DFT results

formula, system, method, remark, quadrupole coupling C_Q of ¹⁷O [MHz]
amorphous InGaZnO4, "O atom (bonded to 1 In, 2 Ga and 1 Zn; 3.66 Å from the defect) at interstitial H (charge -1; as H on metal; nearest metals Zn at 1.6 Å, Ga at 1.7 Å, Zn at 3.0 Å, Zn at 3.2 Å and Ga at 3.3 Å)", HSE06 on r2SCAN geometries, such values missed their lab check; a learned potential made the glass; usually not the lowest form at this charge, -3.29